Calculated properties

At the LDA level, CoGe (space group Pm-3m) shows a C12 of 163.2 GPa, a C44 of 33.92 GPa, a maximum local spin moment of 0.674 μ_B, a Poisson's ratio (Voigt–Reuss–Hill average) of 0.417, a polycrystalline longitudinal sound velocity of 4.898 km/s and a S-wave velocity of the polycrystalline material of 1.847 km/s.

At the PBEsol level, Zr2VN3 (space group I4/mmm, no. 139) (remark: not the ground state) shows a C12 of 203.0 GPa, a C13 of 107.4 GPa, a C33 of 515.4 GPa, a C44 of 104.8 GPa, a Poisson's ratio (Voigt–Reuss–Hill average) of 0.258 and a polycrystalline longitudinal sound velocity of 7.963 km/s.

At the PBEsol level, TiVCN (space group P3m1) shows a C12 of 165.4 GPa, a C13 of 119.7 GPa, a C33 of 749.5 GPa, a C44 of 96.18 GPa, a maximum local spin moment of 0.208 μ_B and a free-carrier plasma energy averaged over all directions of 3.633 eV.

At the PBEsol level, VHfGe2 (space group P4/mmm, no. 123) (remark: not the ground state) shows a C12 of 160.4 GPa, a C13 of 32.97 GPa, a C33 of 285.5 GPa, a C44 of 11.72 GPa, a maximum local spin moment of 0.566 μ_B and a free-carrier plasma energy averaged over all directions of 3.325 eV.

At the PBEsol level, AlVN2 (space group P-4m2, no. 115) shows a C12 of 136.8 GPa, a C13 of 145.0 GPa, a C33 of 242.9 GPa, a C44 of 92.36 GPa, a Poisson's ratio (Voigt–Reuss–Hill average) of 0.345 and a polycrystalline longitudinal sound velocity of 7.977 km/s.

At the PBEsol level, Ir (remark: doubtful) shows a C12 of 262.4 GPa. Experiment gives Ir (Fm-3m) a C12 of 242 GPa (single crystal, 300 K).

According to PBEsol, NbTiCP (space group P4/mmm, no. 123) (remark: doubtful) has a C12 of 180.0 GPa.